First-principles data

According to transition-state theory on optB88-vdW//r2SCAN+rVV10, the reaction [C3H4F3S]* + MoCl5 → Cl* + [C3H4F3S]MoCl4 at a full inhibitor layer of CF3C2H4SH (bound by CF3C2H4SH → C3H4SF3* + ½ H2; 5.6 per nm²), less one molecule per cell, on bare (100) face of TiN (lateral cell area 1.78 nm², under 10 Pa of gas) (remark: not checked against measurements; from a constrained structure, not a true saddle; in the adsorbed product the ligand only bridges to the surface; other bonds change too; the top may be a constrained point on the way into the layer; with estimated vibrations) has a log10 of the reverse rate constant in s⁻¹ (400 °C) of -2.8.